Formula  Symmetry  Case  Functional  Remark  Result
PdNiGe2  Pmn21, No. 31  -  PBEsol  doubtful: it includes the strain energy of another functional's geometry  ΔHf -0.40 eV/atom
Zr2CSn MAX phase(11-20)  -  6.8 Å film  PET-MAD-S 1.6 (machine-learned potential)  -  surface formation energy 2.08 J m-2
MoSSe  P-3m1, No. 164  free-standing 2D crystal, 2 layers  PBE+D3(BJ)  -  electron affinity 3.69 eV
Li4AlTaO6  Amm2, No. 38  -  vdW-DF-C09  doubtful: it includes the strain energy of another functional's geometry  ΔHf -2.63 eV/atom